DFT results

Task: estimate the PBE result for MgCdZn2Se2S2 [Cm].
Answer: me* 0.15 m0

Q: What does PET-OMat-S (machine-learned potential) give for AgCu2Sn [Pmm2]?
A: The incompressibility is 90 GPa.

Q: What does PBE give for N at the O position (N_O) (site 9 of 10) in Ta2NbVO10 [Pm] (10% N-doped) (remark: doubtful: the moment doesn't fit the electron count, so bands are partly filled on this k-mesh)?
A: The cell spin magnetic moment is 0.696 Bohr magnetons and the highest spin magnetic moment among all atomic sites is 0.594 Bohr magnetons.

Q: What does HSEsol give for the (010) surface of TiSiN2O [Cc] (11.6 Å film)?
A: The calculated lowest direct bandgap is 3.125 eV.

Q: What does PBEsol give for MgZnAl4O8 [F-43m]?
A: The Hill-averaged shear modulus GH is 101.5 GPa, the Hill-averaged Young's modulus is 259.9 GPa, the elastic constant C11 is 280.1 GPa and the elastic constant C12 is 155.4 GPa.

Task: estimate the r2SCAN result for ScGaO3 [R3c].
Answer: D_calc 5.097 g cm⁻³, average nearest-neighbor distance 1.957 angstrom, a-axis lattice constant 5.168 angstrom, c 13.75 angstrom and average distance d_avg from Ga to the 6 nearest atoms 2.017 angstrom

Q: What does PBE+D3(BJ) give for a 2D sheet of zirconium ditelluride [P-3m1] (1-layer slab)?
A: The E_f is -0.73 eV atom⁻¹.

Q: What does r2SCAN+D3(BJ)-ATM give for a 2D sheet of tungsten sulfoselenide [C2/m] (1-layer slab)?
A: The valence band maximum below the vacuum level is 5.57 eV.

Task: estimate the r2SCAN+rVV10 result for Zr substituting for Sc (site 1 of 2) in GaSc3O6 [R-3] (1 in 12) (remark: doubtful).
Answer: cell spin magnetic moment 0.012 Bohr magnetons and highest spin magnetic moment among all atomic sites 0.002 Bohr magnetons

Task: estimate the rVV10 result for a (0001)-oriented surface of NbMo2 [P-3m1] (14.0 Å thick film).
Answer: N(E) within ~0.2 eV of EF 0.820 states/eV per atom

Task: estimate the PBE0@PBE result for a (010)-oriented surface of ordered Sn0.5Si0.5O2 [Cmmm] (12.9 Å thick film).
Answer: electron affinity (EA) 4.98 eV

Q: What does PBE+D3(BJ) give for a 2D sheet of ordered GaSe0.5S0.5 [R3m] (3-layer-thick film) (remark: doubtful)?
A: The electron affinity (EA) is 3.85 eV.